Relaxed structures from a DFT study of Sb on Al's site at the Sb core of the 90° Shockley partial in AlSb (F-43m)

They can include metastable forms and reference structures, such as a clean host or a free molecule. Learned potentials proposed many of the starting structures, and made any amorphous part.

The defect in the dipole's cell (Al287Sb289, charge +2), relaxed in r2SCAN:
576
Lattice="21.3824 -21.4636 0.0156 23.9224 21.4636 -0.0279 0 0 17.4789" pbc="T T T"
Sb 22.259 -18.338 0.036
Al 24.755 -17.429 0.034
Sb 24.634 -14.758 0.02
Sb 17.072 -14.747 0.034
Al 19.6 -13.85 0.031
Al 27.12 -13.824 0.009
Sb 11.963 -11.192 0.037
Sb 19.562 -11.17 0.021
Sb 27.078 -11.167 0.003
Al 14.498 -10.273 0.012
Al 22.088 -10.278 0.013
Sb 22.121 -7.599 0.008
Al 32.09 -6.811 0.002
Al 9.38 -6.685 0.028
Al 17.093 -6.699 0.009
Al 24.645 -6.701 -0.001
Sb 39.431 -4.084 -0.004
Sb 9.29 -3.998 0.032
Sb 17.22 -4.019 0.003
Al 4.186 -3.13 0.026
Al 19.786 -3.129 0
Sb 20.149 -0.465 -0.005
Al 38.975 0.393 0
Al 1.266 0.46 0.034
Sb 8.309 3.134 -0.001
Sb 23.027 3.131 -0.011
Sb 38.587 3.073 0.028
Sb 15.631 3.267 -0.001
Al 41.101 4.039 0.019
Al 18.132 4.091 -0.005
Sb 33.331 6.636 0.029
Sb 18.203 6.744 0.001
Sb 25.69 6.714 -0.006
Al 20.705 7.63 -0.007
Al 28.229 7.596 0
Al 35.876 7.558 0.02
Sb 20.725 10.298 -0.001
Sb 28.27 10.279 0.002
Al 15.719 11.126 0.014
Al 23.233 11.19 -0.006
Al 30.803 11.167 0.018
Sb 15.683 13.781 0.048
Sb 23.193 13.866 -0.006
Sb 30.779 13.856 0.007
Al 18.162 14.713 -0.009
Al 25.705 14.756 -0.002
Sb 25.593 17.435 -0.006
Al 20.515 18.324 0.009
Al 34.597 -3.373 0.122
Sb 3.824 -0.458 0.094
Sb 41.543 -0.468 0.058
Al 8.666 0.462 0.095
Al 33.306 3.93 0.063
Al 15.11 0.678 0.285
Sb 34.925 -0.762 0.417
Al 12.725 0.674 1.455
Sb 37.37 -0.548 1.941
Sb 13.32 -3.906 2.04
Al 13.261 -6.617 2.133
Al 38.139 -3.129 2.123
Sb 31.273 -0.512 2.115
Al 26.47 0.463 2.09
Sb 11.942 3.177 2.076
Al 9.477 7.633 2.129
Sb 18.498 -18.325 2.219
Al 21.013 -17.417 2.223
Sb 20.879 -14.746 2.211
Sb 28.367 -14.721 2.179
Al 15.758 -13.897 2.219
Al 23.389 -13.851 2.203
Sb 15.752 -11.193 2.206
Sb 23.342 -11.178 2.195
Sb 30.827 -11.184 2.167
Al 33.346 -10.364 2.176
Al 18.292 -10.283 2.208
Al 25.849 -10.278 2.192
Al 10.696 -10.25 2.221
Sb 33.323 -7.724 2.17
Sb 18.331 -7.593 2.209
Sb 25.869 -7.607 2.184
Sb 10.711 -7.535 2.21
Al 20.874 -6.704 2.195
Al 28.381 -6.73 2.173
Sb 28.468 -4.054 2.167
Sb 5.499 -4.005 2.22
Sb 21.005 -4.022 2.196
Al 30.978 -3.191 2.171
Al 15.957 -3.085 2.167
Al 23.55 -3.112 2.175
Sb 23.903 -0.445 2.154
Al 19.016 0.467 2.201
Al 42.849 0.481 2.179
Sb 4.615 3.117 2.202
Sb 19.295 3.132 2.183
Sb 26.836 3.127 2.158
Al 37.179 3.853 2.196
Al 21.81 4.041 2.177
Al 29.418 3.99 2.162
Al 7.07 4.088 2.155
Al 14.391 4.16 2.162
Sb 37.143 6.587 2.205
Sb 21.927 6.714 2.178
Sb 29.507 6.681 2.176
Sb 14.455 6.798 2.185
Al 16.97 7.618 2.187
Al 24.444 7.618 2.178
Al 32.063 7.552 2.22
Sb 16.976 10.273 2.196
Sb 24.485 10.296 2.181
Sb 32.093 10.262 2.202
Al 19.469 11.181 2.183
Al 27.008 11.19 2.185
Sb 19.426 13.853 2.176
Sb 26.983 13.873 2.186
Al 21.927 14.742 2.179
Al 29.509 14.773 2.193
Sb 21.814 17.416 2.17
Al 24.305 18.324 2.177
Sb 23.989 21.001 2.187
Al 35.813 -6.856 2.266
Sb 35.747 -4.214 2.346
Al 8.025 -3.065 2.253
Sb 16.505 -0.452 2.263
Al 5.111 0.467 2.264
Sb 34.539 2.988 2.284
Sb 7.713 -0.389 2.421
Al 33.763 0.398 2.504
Sb 12.775 -0.413 3.99
Sb 39.17 0.407 4.164
Sb 32.079 -4.26 4.334
Sb 39.467 -3.993 4.302
Al 12.147 -3.024 4.278
Sb 27.565 -0.458 4.325
Al 30.071 0.454 4.254
Sb 15.565 3.13 4.323
Al 25.581 4.037 4.344
Al 10.747 4.134 4.29
Sb 10.73 6.784 4.304
Al 18.182 14.774 4.348
Sb 22.266 -18.331 4.411
Al 24.763 -17.422 4.4
Sb 24.635 -14.755 4.389
Sb 17.093 -14.739 4.402
Al 27.132 -13.857 4.378
Al 19.621 -13.845 4.397
Sb 11.962 -11.196 4.399
Sb 19.573 -11.17 4.388
Sb 27.078 -11.194 4.373
Al 22.097 -10.28 4.381
Al 29.582 -10.325 4.355
Al 14.488 -10.241 4.379
Sb 29.57 -7.673 4.357
Sb 22.127 -7.604 4.375
Sb 14.508 -7.529 4.352
Al 32.09 -6.893 4.355
Al 17.07 -6.666 4.389
Al 24.646 -6.701 4.368
Al 9.454 -6.568 4.399
Sb 17.165 -3.974 4.396
Sb 24.764 -4.026 4.36
Sb 9.481 -3.832 4.402
Al 4.16 -3.141 4.396
Al 19.754 -3.109 4.376
Al 27.285 -3.13 4.35
Sb 3.816 -0.466 4.399
Sb 20.127 -0.445 4.432
Al 1.286 0.472 4.389
Al 15.278 0.456 4.432
Al 22.692 0.466 4.367
Sb 23.038 3.131 4.357
Sb 30.662 3.085 4.375
Sb 38.613 3.234 4.43
Sb 8.253 3.254 4.367
Al 18.069 4.027 4.363
Al 41.188 4.054 4.39
Sb 33.325 6.623 4.428
Sb 18.175 6.697 4.369
Sb 25.704 6.718 4.355
Al 20.681 7.601 4.362
Al 28.242 7.611 4.355
Al 35.871 7.553 4.381
Al 13.226 7.657 4.366
Sb 13.219 10.303 4.365
Sb 20.713 10.273 4.36
Sb 28.293 10.302 4.364
Al 15.738 11.136 4.385
Al 23.221 11.176 4.366
Al 30.83 11.211 4.376
Sb 15.722 13.789 4.41
Sb 23.184 13.852 4.366
Sb 30.84 13.919 4.37
Al 25.694 14.745 4.369
Sb 25.575 17.423 4.367
Al 20.597 18.301 4.377
Al 34.507 -3.315 4.537
Sb 41.919 -0.472 4.483
Al 33.292 3.914 4.462
Al 8.815 0.668 4.673
Sb 34.04 -0.684 5.024
Al 11.195 0.667 5.825
Sb 31.389 -0.667 6.272
Sb 30.839 -11.172 6.539
Al 28.377 -6.753 6.544
Sb 28.444 -4.089 6.538
Sb 21.011 -4.024 6.549
Sb 13.312 -3.9 6.545
Al 30.959 -3.291 6.506
Al 38.256 -3.2 6.525
Al 23.553 -3.115 6.545
Sb 37.964 -0.492 6.546
Al 26.423 0.486 6.522
Sb 19.274 3.117 6.549
Sb 26.813 3.145 6.539
Sb 11.925 3.173 6.456
Al 21.799 4.027 6.54
Al 29.379 4.033 6.532
Al 14.416 4.061 6.515
Sb 14.444 6.722 6.532
Sb 21.922 6.705 6.544
Al 9.489 7.635 6.503
Al 24.443 7.605 6.541
Sb 24.482 10.284 6.548
Al 19.467 11.17 6.537
Sb 19.433 13.843 6.521
Sb 18.511 -18.308 6.627
Al 21.027 -17.409 6.606
Sb 20.883 -14.739 6.589
Sb 28.373 -14.711 6.577
Al 23.395 -13.851 6.579
Al 15.81 -13.838 6.585
Sb 15.774 -11.151 6.561
Sb 23.341 -11.179 6.57
Al 10.696 -10.252 6.581
Al 18.312 -10.267 6.57
Al 25.849 -10.282 6.556
Al 33.349 -10.319 6.564
Sb 33.342 -7.669 6.563
Sb 18.346 -7.587 6.56
Sb 25.864 -7.615 6.553
Sb 10.71 -7.537 6.579
Al 35.85 -6.832 6.608
Al 20.885 -6.701 6.558
Al 13.257 -6.614 6.556
Sb 5.478 -4.033 6.572
Al 7.997 -3.091 6.571
Al 15.924 -3.052 6.604
Sb 23.897 -0.449 6.55
Al 4.934 0.474 6.613
Al 18.838 0.463 6.611
Sb 4.612 3.138 6.574
Al 7.081 4.097 6.581
Sb 29.491 6.712 6.55
Sb 37.199 6.715 6.574
Al 16.95 7.598 6.552
Al 32.044 7.583 6.585
Sb 16.971 10.258 6.567
Sb 32.086 10.283 6.567
Al 27.006 11.174 6.55
Sb 26.975 13.856 6.552
Al 21.936 14.733 6.56
Al 29.5 14.749 6.551
Sb 21.832 17.406 6.569
Al 24.324 18.328 6.566
Sb 24.105 21.016 6.604
Sb 35.823 -4.176 6.659
Sb 7.436 -0.457 6.675
Al 42.987 0.525 6.676
Sb 34.736 3.096 6.67
Al 37.268 4.035 6.654
Sb 16.226 -0.379 6.769
Al 35.476 0.517 6.915
Sb 11.156 -0.442 8.351
Al 11.813 -3.055 8.642
Sb 27.74 -0.45 8.632
Al 30.334 0.455 8.557
Al 10.754 4.115 8.648
Sb 27.098 -11.147 8.743
Al 29.61 -10.278 8.724
Sb 14.538 -7.571 8.72
Sb 22.125 -7.593 8.748
Sb 29.626 -7.612 8.728
Al 32.139 -6.752 8.741
Al 17.092 -6.696 8.749
Al 24.649 -6.696 8.739
Sb 32.198 -4.076 8.727
Sb 39.49 -4.114 8.707
Sb 17.217 -4.017 8.742
Sb 24.772 -4.016 8.731
Al 19.782 -3.127 8.74
Al 27.3 -3.111 8.714
Sb 20.145 -0.464 8.736
Al 22.675 0.472 8.719
Al 39.214 0.481 8.677
Sb 8.309 3.135 8.74
Sb 23.025 3.134 8.729
Sb 30.691 3.111 8.688
Sb 15.631 3.266 8.736
Al 25.566 4.044 8.725
Al 18.132 4.091 8.733
Sb 18.204 6.744 8.736
Sb 25.688 6.719 8.734
Sb 10.72 6.764 8.685
Al 13.227 7.611 8.715
Al 20.704 7.634 8.728
Al 28.227 7.6 8.74
Sb 13.22 10.26 8.716
Sb 20.723 10.304 8.728
Sb 28.268 10.282 8.743
Al 23.236 11.184 8.737
Sb 23.2 13.858 8.746
Sb 30.777 13.858 8.746
Al 18.191 14.684 8.717
Al 25.711 14.752 8.744
Al 20.568 18.31 8.745
Sb 22.28 -18.33 8.794
Al 24.772 -17.418 8.782
Sb 17.083 -14.726 8.78
Sb 24.649 -14.746 8.764
Al 19.613 -13.838 8.774
Al 27.134 -13.808 8.751
Sb 11.96 -11.176 8.773
Sb 19.568 -11.16 8.762
Al 14.498 -10.266 8.751
Al 22.095 -10.271 8.753
Al 9.379 -6.684 8.767
Sb 9.288 -3.997 8.772
Al 4.196 -3.133 8.777
Sb 41.706 -0.467 8.768
Al 1.335 0.474 8.843
Al 8.663 0.462 8.838
Sb 38.615 3.108 8.795
Al 33.297 3.947 8.808
Al 41.138 4.066 8.78
Sb 33.327 6.649 8.765
Al 35.869 7.58 8.759
Al 15.725 11.13 8.752
Al 30.802 11.168 8.755
Sb 15.699 13.789 8.785
Sb 25.602 17.43 8.751
Al 34.723 -3.279 8.898
Sb 3.872 -0.457 8.863
Al 15.109 0.678 9.025
Sb 35.272 -0.663 9.381
Al 12.725 0.673 10.189
Sb 37.89 -0.657 10.685
Sb 13.319 -3.903 10.779
Sb 31.311 -0.501 10.808
Al 26.465 0.469 10.828
Sb 11.942 3.176 10.814
Sb 28.371 -14.716 10.92
Al 23.393 -13.846 10.944
Sb 15.751 -11.183 10.945
Sb 23.347 -11.173 10.934
Sb 30.833 -11.177 10.905
Al 33.352 -10.357 10.912
Al 18.292 -10.279 10.948
Al 25.855 -10.271 10.929
Sb 33.338 -7.713 10.907
Sb 18.331 -7.59 10.948
Sb 25.879 -7.6 10.92
Sb 10.71 -7.53 10.95
Al 20.874 -6.702 10.934
Al 28.392 -6.72 10.908
Al 13.261 -6.614 10.873
Sb 21.003 -4.02 10.935
Sb 28.486 -4.044 10.896
Al 38.261 -3.301 10.912
Al 30.999 -3.18 10.903
Al 15.956 -3.083 10.907
Al 23.546 -3.109 10.912
Sb 23.899 -0.442 10.893
Al 19.015 0.468 10.943
Sb 19.295 3.133 10.922
Sb 26.832 3.131 10.897
Al 21.808 4.045 10.917
Al 29.414 3.995 10.904
Al 7.075 4.092 10.899
Al 14.392 4.158 10.899
Sb 37.136 6.617 10.934
Sb 21.924 6.719 10.916
Sb 29.505 6.685 10.916
Sb 14.456 6.795 10.923
Al 9.481 7.638 10.868
Al 16.971 7.613 10.923
Al 24.443 7.617 10.921
Sb 16.978 10.267 10.932
Sb 24.485 10.294 10.927
Sb 32.092 10.268 10.94
Al 19.474 11.171 10.921
Al 27.008 11.188 10.928
Sb 19.432 13.84 10.921
Sb 26.984 13.87 10.934
Al 21.928 14.742 10.928
Al 29.51 14.77 10.937
Sb 21.811 17.417 10.935
Al 24.303 18.327 10.93
Sb 18.507 -18.318 10.977
Al 21.018 -17.41 10.972
Sb 20.882 -14.74 10.955
Al 15.756 -13.884 10.962
Al 10.695 -10.244 10.962
Al 35.833 -6.861 11.01
Sb 5.502 -4.008 10.97
Al 8.027 -3.068 10.998
Sb 16.506 -0.451 11.003
Al 5.128 0.469 11.035
Al 42.829 0.482 10.975
Sb 34.533 3.037 11.034
Sb 4.622 3.119 10.951
Al 37.182 3.899 10.961
Al 32.059 7.561 10.96
Sb 23.975 21.003 10.951
Sb 35.797 -4.21 11.111
Sb 7.725 -0.39 11.173
Al 33.766 0.454 11.28
Sb 12.774 -0.413 12.727
Al 12.149 -3.024 13.019
Sb 27.581 -0.456 13.049
Al 30.094 0.449 12.967
Al 38.911 0.46 13.01
Al 10.749 4.129 13.029
Sb 10.727 6.778 13.042
Al 24.759 -17.423 13.144
Sb 17.072 -14.755 13.139
Sb 24.631 -14.757 13.13
Al 19.6 -13.856 13.135
Al 27.128 -13.859 13.118
Sb 11.962 -11.191 13.139
Sb 19.566 -11.178 13.126
Sb 27.075 -11.197 13.111
Al 22.091 -10.285 13.119
Al 29.579 -10.329 13.094
Al 14.487 -10.237 13.12
Sb 29.567 -7.677 13.093
Sb 22.126 -7.607 13.112
Sb 14.508 -7.526 13.092
Al 32.088 -6.904 13.091
Al 17.071 -6.664 13.129
Al 24.644 -6.702 13.102
Al 9.455 -6.571 13.142
Sb 32.077 -4.271 13.062
Sb 39.47 -4.091 13.137
Sb 17.166 -3.972 13.136
Sb 24.763 -4.026 13.091
Sb 9.484 -3.835 13.146
Al 4.154 -3.14 13.142
Al 19.755 -3.108 13.116
Al 27.284 -3.127 13.075
Sb 41.5 -0.459 13.08
Al 22.694 0.467 13.108
Sb 15.565 3.13 13.062
Sb 23.037 3.133 13.097
Sb 30.662 3.085 13.112
Sb 38.569 3.117 13.121
Sb 8.256 3.25 13.108
Al 18.069 4.027 13.102
Al 25.58 4.036 13.087
Al 41.111 4.032 13.119
Sb 18.175 6.696 13.109
Sb 25.704 6.716 13.098
Al 13.222 7.647 13.104
Al 20.681 7.601 13.104
Al 28.243 7.608 13.099
Al 35.871 7.56 13.126
Sb 13.211 10.29 13.102
Sb 20.711 10.273 13.106
Sb 28.294 10.299 13.106
Al 15.732 11.107 13.124
Al 23.218 11.177 13.111
Al 30.83 11.209 13.119
Sb 23.178 13.854 13.117
Sb 30.843 13.916 13.113
Al 18.18 14.704 13.115
Al 25.689 14.747 13.114
Sb 25.567 17.424 13.119
Al 20.54 18.335 13.107
Sb 22.264 -18.335 13.157
Sb 3.793 -0.467 13.151
Sb 20.128 -0.443 13.173
Al 1.251 0.462 13.157
Al 15.277 0.455 13.171
Al 33.283 3.937 13.218
Sb 33.32 6.641 13.169
Sb 15.712 13.751 13.155
Al 34.502 -3.324 13.282
Al 8.823 0.667 13.421
Sb 33.987 -0.698 13.726
Al 11.201 0.667 14.568
Sb 31.364 -0.689 15.006
Al 30.933 -3.318 15.231
Sb 37.871 -0.499 15.226
Sb 11.928 3.173 15.196
Al 9.484 7.625 15.241
Sb 18.464 -18.336 15.34
Al 20.984 -17.432 15.334
Sb 20.86 -14.758 15.324
Sb 28.367 -14.717 15.316
Al 23.375 -13.865 15.316
Al 15.797 -13.844 15.321
Sb 15.771 -11.155 15.301
Sb 23.329 -11.191 15.307
Sb 30.829 -11.186 15.278
Al 10.699 -10.256 15.325
Al 18.308 -10.271 15.309
Al 25.837 -10.293 15.293
Al 33.339 -10.337 15.302
Sb 33.322 -7.693 15.303
Sb 18.346 -7.589 15.299
Sb 25.851 -7.625 15.289
Sb 10.712 -7.541 15.322
Al 35.83 -6.865 15.343
Al 28.363 -6.766 15.279
Al 20.885 -6.702 15.296
Al 13.258 -6.615 15.297
Sb 28.419 -4.1 15.266
Sb 5.478 -4.035 15.311
Sb 21.014 -4.025 15.287
Sb 13.315 -3.901 15.285
Al 38.191 -3.177 15.296
Al 7.998 -3.093 15.311
Al 15.925 -3.052 15.345
Al 23.558 -3.116 15.282
Sb 23.909 -0.45 15.286
Al 26.439 0.48 15.256
Al 42.72 0.452 15.314
Sb 4.612 3.134 15.313
Sb 19.274 3.117 15.29
Sb 26.815 3.14 15.279
Al 21.799 4.027 15.281
Al 29.382 4.023 15.275
Al 37.272 4.012 15.337
Al 7.08 4.093 15.32
Al 14.418 4.06 15.255
Sb 14.443 6.72 15.272
Sb 21.921 6.705 15.286
Sb 29.495 6.705 15.292
Sb 37.194 6.696 15.309
Al 16.949 7.592 15.294
Al 24.442 7.603 15.283
Al 32.046 7.584 15.332
Sb 16.968 10.25 15.311
Sb 24.482 10.282 15.289
Sb 32.087 10.283 15.311
Al 19.465 11.159 15.292
Al 27.006 11.172 15.291
Sb 19.426 13.827 15.297
Sb 26.975 13.854 15.292
Al 29.5 14.747 15.292
Al 21.914 14.756 15.297
Sb 21.791 17.435 15.302
Al 24.286 18.339 15.301
Sb 23.924 21.013 15.304
Sb 35.787 -4.222 15.397
Sb 7.435 -0.46 15.415
Al 4.933 0.471 15.35
Al 18.839 0.463 15.352
Sb 34.73 3.091 15.394
Sb 16.226 -0.378 15.508
Al 35.399 0.489 15.602
Sb 11.16 -0.443 17.093
Al 30.346 0.441 17.316
Al 11.815 -3.056 17.382
Sb 27.747 -0.458 17.372
Sb 30.697 3.1 17.43
Al 10.755 4.114 17.388
Sb 10.718 6.761 17.425
Al 29.588 -10.308 17.463
Sb 29.584 -7.651 17.468
Sb 14.539 -7.576 17.461
Sb 32.098 -4.157 17.46
Sb 24.77 -4.02 17.471
Al 27.299 -3.119 17.455
Al 22.682 0.468 17.455
Al 25.568 4.039 17.465
Al 13.225 7.608 17.456
Sb 13.215 10.255 17.457
